Simulation summary

crystal  system  method  result
isolated neutral V–Sb atom pair  energetically most favorable electronic state identified  scalar-relativistic r²SCAN  ΔE from the lowest to the next-lowest electronic configuration found at R = 0.3 Å 0.12 eV; ΔE from the lowest to the next-lowest electronic configuration found at R = 0.4 Å 0.82 eV; ΔE from the lowest to the next-lowest electronic configuration found at R = 0.5 Å 0.96 eV; ΔE from the lowest to the next-lowest electronic configuration found at R = 1.1 Å 0.06 eV; ΔE from the lowest to the next-lowest electronic configuration found at R = 1.2 Å 0.34 eV; ΔE from the lowest to the next-lowest electronic configuration found at R = 1.3 Å 0.30 eV
an isolated pair of neutral In and Re atoms  lowest electronic state found  scalar-relativistic r²SCAN  ΔE from the lowest to the next-lowest electronic configuration found at R = 1.6 Å 0.13 eV; ΔE from the lowest to the next-lowest electronic configuration found at R = 2.2 Å 0.45 eV; ΔE from the lowest to the next-lowest electronic configuration found at R = 2.4 Å 0.08 eV
isolated neutral Co–Ag atom pair  energetically most favorable electronic state identified  scalar-relativistic r²SCAN  ΔE from the lowest to the next-lowest electronic configuration found at R = 1.6 Å 0.03 eV; ΔE from the lowest to the next-lowest electronic configuration found at R = 1.8 Å 0.08 eV; ΔE from the lowest to the next-lowest electronic configuration found at R = 2 Å 0.04 eV
isolated neutral N–Zn atom pair  energetically most favorable electronic state identified  scalar-relativistic r²SCAN  ΔE from the lowest to the next-lowest electronic configuration found at R = 1 Å 0.04 eV; ΔE from the lowest to the next-lowest electronic configuration found at R = 1.1 Å 0.41 eV; ΔE from the lowest to the next-lowest electronic configuration found at R = 1.2 Å 0.87 eV; ΔE from the lowest to the next-lowest electronic configuration found at R = 1.4 Å 0.85 eV; ΔE from the lowest to the next-lowest electronic configuration found at R = 1.5 Å 0.41 eV; ΔE from the lowest to the next-lowest electronic configuration found at R = 1.6 Å 0.04 eV
isolated neutral Si–Zn atom pair  energetically most favorable electronic state identified  scalar-relativistic r²SCAN  ΔE from the lowest to the next-lowest electronic configuration found at R = 1.2 Å 0.57 eV; ΔE from the lowest to the next-lowest electronic configuration found at R = 1.3 Å 0.87 eV
isolated neutral Cr–Ru atom pair  energetically most favorable electronic state identified  scalar-relativistic r²SCAN  ΔE from the lowest to the next-lowest electronic configuration found at R = 2 Å 0.02 eV
isolated neutral Sc–Ti atom pair  energetically most favorable electronic state identified  scalar-relativistic r²SCAN  ΔE from the lowest to the next-lowest electronic configuration found at R = 2 Å 0.04 eV
an isolated pair of neutral Al and Sc atoms  lowest electronic state found  scalar-relativistic r²SCAN  ΔE from the lowest to the next-lowest electronic configuration found at R = 1 Å 0.56 eV; ΔE from the lowest to the next-lowest electronic configuration found at R = 1.1 Å 0.02 eV; ΔE from the lowest to the next-lowest electronic configuration found at R = 1.2 Å 0.58 eV; ΔE from the lowest to the next-lowest electronic configuration found at R = 1.3 Å 0.77 eV; ΔE from the lowest to the next-lowest electronic configuration found at R = 1.4 Å 0.77 eV; ΔE from the lowest to the next-lowest electronic configuration found at R = 1.5 Å 0.66 eV